Task: estimate the r²SCAN result for Mg<sub>4</sub>Bi (I4/m).
Answer: mean imaginary dielectric constant ε₂ due to interband transitions at wavelengths of 800 to 2500 nm 59

Q: What does r²SCAN give for CoNi2ZnN (P4/mmm)?
A: The mean imaginary dielectric constant ε₂ due to interband transitions at wavelengths of 800 to 2500 nm is 25.